ZnCu2GeSe2S2 (Fmm2) was studied in r2SCAN, where its bulk-to-shear modulus ratio equals 2.25, its longitudinal wave velocity equals 4.87 km/s, its transverse speed of sound equals 2.57 km/s, its average sound velocity equals 2.87 km/s, its Debye characteristic temperature equals 315 K and its minimum phonon thermal conductivity equals 0.75 W/(m K).
Sc6SiTe2 (Pnma) was studied in r2SCAN (remark: metallic, and in good metals electrons carry most of the heat), where its bulk-to-shear modulus ratio equals 1.49, its longitudinal wave velocity equals 5.63 km/s, its transverse speed of sound equals 3.35 km/s, its average sound velocity equals 3.71 km/s, its Debye characteristic temperature equals 389 K and its minimum phonon thermal conductivity equals 0.85 W/(m K).